Computed values

When Y2PdZn7 (P-4m2, #115) is calculated with r²SCAN, the unscreened free-carrier plasma energy ħω_p is 5.56 eV, the smallest principal Drude plasma energy ħω_p is 4.63 eV, the lowest bulk plasmon energy is 13.00 eV, the localised surface plasmon Q factor (−ε1/ε2) for 633 nm light is 1.5, the solar absorptance of an opaque sample is 28 % and the visible light transmission (VLT) through a 10 nm film is 47 %.

When Y2PdAg (Fm-3m) is calculated with r²SCAN, the number of 4d electrons per yttrium atom in filled states is 2.1, the barycentre of the filled part of the Y 4d band referenced to the Fermi energy is -2.08 eV, the number of 4d electrons per palladium atom in filled states is 9.3, the barycentre of the filled part of the Pd 4d band referenced to the Fermi energy is -3.24 eV, the number of 4d electrons per silver atom in filled states is 9.7 and the barycentre of the filled part of the Ag 4d band referenced to the Fermi energy is -5.44 eV.

When MoMnRuAl (F-43m) is calculated with r²SCAN, the number of 3p electrons per aluminum atom in filled states is 2.4 and the barycentre of the filled part of the Al 3p band referenced to the Fermi energy is -3.81 eV.

We ran r²SCAN on MgZr5Ru6 (Immm, #71) and found that its average Bader charge of Mg is 1.58 e, its average Bader charge of Zr is 1.55 e and its average Bader charge of Ru is -1.55 e.

We ran r²SCAN on Mg4Ag5Sn (P4/mmm, #123) and found that its wavelength of the dip in reflectivity is 670 nm and its dip reflectance is 74 %.

When CsBiP2S6 (P21) is calculated with r2SCAN+rVV10, the average Bader charge of Cs is 0.83 e, the average Bader charge of Bi is 1.44 e, the average Bader charge of P is 1.36 e and the average Bader charge of S is -0.83 e.

We ran r²SCAN on TiPtGa (Cm, #8) and found that its Bader volume averaged over Ti sites is 10.5 Å3, its Bader volume averaged over Pt sites is 24.9 Å3 and its Bader volume averaged over Ga sites is 15.7 Å3.

We ran r2SCAN+rVV10 on C2H18MgN2O12S2 (P-1, #2) and found that its number of 2p electrons per nitrogen atom in filled states is 3.9, its barycentre of the filled part of the N 2p band referenced to the valence band edge Ev is -6.69 eV, its number of 1s electrons per hydrogen atom in filled states is 0.5, its barycentre of the filled part of the H 1s band referenced to the valence band edge Ev is -6.14 eV, its number of 2p electrons per carbon atom in filled states is 2.9 and its barycentre of the filled part of the C 2p band referenced to the valence band edge Ev is -4.75 eV.

We ran HSE06 on Ba3SnAs4 (Pnma, #62) and found that its calculated minimum vertical gap between the valence and conduction bands is 1.21 eV, its calculated band gap including spin-orbit coupling is 1.06 eV and its calculated Eg^dir (with SOC) is 1.18 eV.

When BaPtF6 (R-3, #148) is calculated with r²SCAN, the electron effective mass m* is 4.20 m_0.

We ran r²SCAN on Sc3ZrCo8 (R3m, #160) and found that its saturation magnetization is 0.57 T and its spin polarisation at the Fermi level is -44 %.

We ran r²SCAN on Ti2VIr (P42/mmc, #131) and found that its slope of ln(magnetic moment) vs. ln(volume) is 2.14 and its bulk modulus B is 198 GPa.